Computed values

Cs₂PdC₂ in P3̄m1 by DFT-PBE → E_form -0.02 eV atom⁻¹
chalcopyrite silver selenogallate in I4̄2d by TPSS (remark: doubtful: it includes the strain energy of another functional's geometry) → E_form -0.41 eV atom⁻¹ [experiment: formation enthalpy -239.4 kJ/mol (298 K, EMF)]
SnO2 in I4/m, (100) surface, 16.0 Å film by DFT-PBEsol → valence band maximum below the vacuum level 7.18 eV [experiment: SnO2 (P42/mnm): ionisation energy 7.9 eV (valence band maximum relative to vacuum)]
Pb4SSe2Te in Pmm2, neutral Se vacancy (site 2 of 2), 32-atom cell, from the pure elements by DFT-PBEsol → E_form 2.12 eV
CuAlSnO₄ in Imma, neutral Sn-on-Al antisite defect (Sn_Al), cell size N_atoms = 28 by DFT-PBE → M_tot per cell 0.277 μB, largest local spin magnetic moment μ_spin 0.104 μB
SiGeO4 in P-4m2, neutral O vacancy (next to 2 Ge), 24-atom cell, from the pure elements by SevenNet-0 (machine-learned potential) (remark: doubtful: it includes the strain energy of another functional's geometry) → E_form 3.29 eV
In2GaAl2As5 in Cm, neutral Ga-on-In antisite (site 2 of 2), 30-atom cell, from the pure elements by DFT-PBEsol → E_form -0.34 eV
tantalum disulphide in R3̄m, N at the S position (N_S) (site 2 of 2), 1-in-16 replacement by PBE+D3(BJ) → energy of substitution 0.68 eV